Task: estimate the scalar-relativistic Hartree-Fock result for an isolated neutral Ni–Ru atom pair (lowest electronic state found, head-on collision, by centre-of-mass energy) (remark: not checked against measurements).
Answer: r_min at 3 eV 1.944 Å, r_min at 10 eV 1.614 Å, r_min at 30 eV 1.309 Å, r_min at 100 eV 1.030 Å, r_min at 300 eV 0.809 Å and r_min at 1000 eV 0.604 Å

Task: estimate the scalar-relativistic ωB97M-V result for an isolated neutral Al–Re atom pair (lowest electronic state found, head-on collision, by centre-of-mass energy) (remark: not checked against measurements).
Answer: r_min at 300 eV 0.786 Å, r_min at 1000 eV 0.555 Å and r_min at 3000 eV 0.3859 Å

Q: What does scalar-relativistic MP2 give for an isolated neutral K–Xe atom pair (lowest electronic state found, head-on collision, by centre-of-mass energy) (remark: not checked against measurements)?
A: The r_min at 1 eV is 2.696 Å, the r_min at 3 eV is 2.351 Å, the r_min at 10 eV is 1.961 Å, the r_min at 30 eV is 1.587 Å, the r_min at 100 eV is 1.196 Å and the r_min at 300 eV is 0.882 Å.

Task: estimate the scalar-relativistic ωB97M-V result for an isolated pair of neutral V and Sb atoms (lowest electronic state found, head-on collision, by centre-of-mass energy) (remark: not checked against measurements).
Answer: r_min at 1000 eV 0.611 Å and r_min at 3000 eV 0.4279 Å

Q: What does scalar-relativistic MP2 give for an isolated pair of neutral He and F atoms (lowest electronic state found, head-on collision, by centre-of-mass energy) (remark: not checked against measurements)?
A: The r_min at 1 eV is 1.420 Å, the r_min at 3 eV is 1.148 Å, the r_min at 10 eV is 0.841 Å, the r_min at 30 eV is 0.563 Å, the r_min at 100 eV is 0.3811 Å and the r_min at 300 eV is 0.2484 Å.

Task: estimate the scalar-relativistic MP2 result for an isolated neutral Cl–Y atom pair (lowest electronic state found, head-on collision, by centre-of-mass energy) (remark: not checked against measurements).
Answer: r_min at 1 eV 1.757 Å, r_min at 3 eV 1.699 Å, r_min at 10 eV 1.559 Å, r_min at 30 eV 1.348 Å, r_min at 300 eV 0.795 Å and r_min at 1000 eV 0.538 Å

Q: What does scalar-relativistic Hartree-Fock give for an isolated neutral Cs–Pt atom pair (lowest electronic state found, head-on collision, by centre-of-mass energy) (remark: not checked against measurements)?
A: The r_min at 300 eV is 1.037 Å, the r_min at 1000 eV is 0.777 Å and the r_min at 3000 eV is 0.571 Å.

Q: What does scalar-relativistic PBE0 give for an isolated neutral Ti–Os atom pair (lowest electronic state found, head-on collision, by centre-of-mass energy) (remark: not checked against measurements; lacks spin-orbit coupling, which matters here)?
A: The r_min at 1 eV is 1.527 Å, the r_min at 3 eV is 1.486 Å, the r_min at 10 eV is 1.390 Å, the r_min at 30 eV is 1.248 Å and the r_min at 100 eV is 1.043 Å.

Q: What does scalar-relativistic Hartree-Fock give for an isolated pair of neutral Cs and La atoms (lowest electronic state found, head-on collision, by centre-of-mass energy) (remark: not checked against measurements)?
A: The r_min at 1000 eV is 0.757 Å and the r_min at 3000 eV is 0.540 Å.

Task: estimate the scalar-relativistic Hartree-Fock result for an isolated neutral Kr–Ag atom pair (lowest electronic state found, head-on collision, by centre-of-mass energy) (remark: not checked against measurements).
Answer: r_min at 1000 eV 0.665 Å and r_min at 3000 eV 0.471 Å

Q: What does scalar-relativistic MP2 give for an isolated neutral Ga–Re atom pair (lowest electronic state found, head-on collision, by centre-of-mass energy) (remark: not checked against measurements; lacks spin-orbit coupling, which matters here; less sure, as one determinant describes the pair poorly)?
A: The r_min at 30 eV is 1.396 Å.

Task: estimate the scalar-relativistic r²SCAN result for an isolated neutral Co–Te atom pair (lowest electronic state found, head-on collision, by centre-of-mass energy) (remark: not checked against measurements; r2SCAN's free Co atom has a configuration that isn't the lowest in CCSD(T)).
Answer: r_min at 1 eV 1.783 Å, r_min at 3 eV 1.711 Å, r_min at 10 eV 1.561 Å, r_min at 30 eV 1.359 Å and r_min at 100 eV 1.097 Å

Task: estimate the scalar-relativistic MP2 result for an isolated pair of neutral Lu and Ir atoms (lowest electronic state found, head-on collision, by centre-of-mass energy) (remark: not checked against measurements; less sure, as one determinant describes the pair poorly).
Answer: r_min at 300 eV 0.976 Å

Q: What does scalar-relativistic ωB97M-V give for an isolated neutral Rh–Xe atom pair (lowest electronic state found, head-on collision, by centre-of-mass energy) (remark: not checked against measurements)?
A: The r_min at 1000 eV is 0.721 Å and the r_min at 3000 eV is 0.520 Å.

Q: What does scalar-relativistic PBE0 give for an isolated pair of neutral Mg and Ru atoms (lowest electronic state found, head-on collision, by centre-of-mass energy) (remark: not checked against measurements)?
A: The r_min at 1000 eV is 0.504 Å and the r_min at 3000 eV is 0.3346 Å.

Q: What does scalar-relativistic CCSD(T) give for an isolated pair of neutral Br and Pd atoms (lowest electronic state found, head-on collision, by centre-of-mass energy) (remark: not checked against measurements; less sure, as one determinant describes the pair poorly)?
A: The r_min at 3000 eV is 0.4644 Å.

Q: What does scalar-relativistic Hartree-Fock give for an isolated neutral Ca–Ta atom pair (lowest electronic state found, head-on collision, by centre-of-mass energy) (remark: not checked against measurements)?
A: The r_min at 300 eV is 0.846 Å, the r_min at 1000 eV is 0.609 Å and the r_min at 3000 eV is 0.4333 Å.

Q: What does scalar-relativistic LDA give for an isolated pair of neutral Fe and Rh atoms (lowest electronic state found, head-on collision, by centre-of-mass energy) (remark: not checked against measurements)?
A: The r_min at 1 eV is 1.547 Å, the r_min at 3 eV is 1.497 Å, the r_min at 10 eV is 1.380 Å, the r_min at 30 eV is 1.216 Å, the r_min at 100 eV is 1.005 Å and the r_min at 300 eV is 0.801 Å.

Task: estimate the scalar-relativistic Hartree-Fock result for an isolated neutral Fe–Se atom pair (lowest electronic state found, head-on collision, by centre-of-mass energy) (remark: not checked against measurements).
Answer: r_min at 1000 eV 0.559 Å and r_min at 3000 eV 0.3898 Å

Task: estimate the scalar-relativistic PBE0 result for an isolated neutral Sr–Ru atom pair (lowest electronic state found, head-on collision, by centre-of-mass energy) (remark: not checked against measurements).
Answer: r_min at 1 eV 1.856 Å, r_min at 3 eV 1.743 Å, r_min at 10 eV 1.567 Å, r_min at 30 eV 1.370 Å, r_min at 100 eV 1.127 Å and r_min at 300 eV 0.905 Å

Task: estimate the scalar-relativistic PBE0 result for an isolated neutral Xe–Ta atom pair (lowest electronic state found, head-on collision, by centre-of-mass energy) (remark: not checked against measurements).
Answer: r_min at 300 eV 1.012 Å, r_min at 1000 eV 0.751 Å and r_min at 3000 eV 0.553 Å

Task: estimate the scalar-relativistic LDA result for an isolated neutral Sb–Cs atom pair (lowest electronic state found, head-on collision, by centre-of-mass energy) (remark: not checked against measurements).
Answer: r_min at 1 eV 2.340 Å, r_min at 3 eV 2.171 Å, r_min at 10 eV 1.913 Å, r_min at 30 eV 1.634 Å, r_min at 100 eV 1.302 Å and r_min at 300 eV 1.017 Å

Q: What does scalar-relativistic r²SCAN give for an isolated neutral S–Bi atom pair (lowest electronic state found, head-on collision, by centre-of-mass energy) (remark: not checked against measurements)?
A: The r_min at 300 eV is 0.864 Å, the r_min at 1000 eV is 0.619 Å and the r_min at 3000 eV is 0.4302 Å.

Q: What does scalar-relativistic MP2 give for an isolated neutral N–Ca atom pair (lowest electronic state found, head-on collision, by centre-of-mass energy) (remark: not checked against measurements)?
A: The r_min at 1 eV is 1.514 Å, the r_min at 3 eV is 1.388 Å, the r_min at 10 eV is 1.168 Å, the r_min at 100 eV is 0.738 Å, the r_min at 1000 eV is 0.3383 Å and the r_min at 3000 eV is 0.2059 Å.

Q: What does scalar-relativistic ωB97M-V give for an isolated neutral Be–Co atom pair (lowest electronic state found, head-on collision, by centre-of-mass energy) (remark: not checked against measurements)?
A: The r_min at 1000 eV is 0.2897 Å and the r_min at 3000 eV is 0.175 Å.

Task: estimate the scalar-relativistic Hartree-Fock result for an isolated neutral Mg–Hg atom pair (lowest electronic state found, head-on collision, by centre-of-mass energy) (remark: not checked against measurements).
Answer: r_min at 1000 eV 0.561 Å and r_min at 3000 eV 0.3878 Å

Q: What does scalar-relativistic LDA give for an isolated neutral F–Br atom pair (lowest electronic state found, head-on collision, by centre-of-mass energy) (remark: not checked against measurements)?
A: The r_min at 1000 eV is 0.4288 Å and the r_min at 3000 eV is 0.2802 Å.

Q: What does scalar-relativistic PBE0 give for an isolated neutral Cl–Pd atom pair (lowest electronic state found, head-on collision, by centre-of-mass energy) (remark: not checked against measurements)?
A: The r_min at 1000 eV is 0.561 Å and the r_min at 3000 eV is 0.3836 Å.

Task: estimate the scalar-relativistic r²SCAN result for an isolated neutral Mo–W atom pair (lowest electronic state found, head-on collision, by centre-of-mass energy) (remark: not checked against measurements; lacks spin-orbit coupling, which matters here).
Answer: r_min at 1 eV 1.664 Å, r_min at 3 eV 1.615 Å, r_min at 10 eV 1.508 Å, r_min at 30 eV 1.357 Å and r_min at 100 eV 1.146 Å

Q: What does scalar-relativistic Hartree-Fock give for an isolated pair of neutral Re and Pb atoms (lowest electronic state found, head-on collision, by centre-of-mass energy) (remark: not checked against measurements)?
A: The r_min at 300 eV is 1.042 Å, the r_min at 1000 eV is 0.790 Å and the r_min at 3000 eV is 0.594 Å.

Task: estimate the scalar-relativistic LDA result for an isolated pair of neutral Na and Mn atoms (lowest electronic state found, head-on collision, by centre-of-mass energy) (remark: not checked against measurements).
Answer: r_min at 1 eV 1.956 Å, r_min at 3 eV 1.700 Å, r_min at 10 eV 1.390 Å, r_min at 30 eV 1.127 Å, r_min at 100 eV 0.852 Å and r_min at 300 eV 0.609 Å

Task: estimate the scalar-relativistic r²SCAN result for an isolated neutral Sr–Cs atom pair (lowest electronic state found, head-on collision, by centre-of-mass energy) (remark: not checked against measurements).
Answer: r_min at 1000 eV 0.705 Å and r_min at 3000 eV 0.4979 Å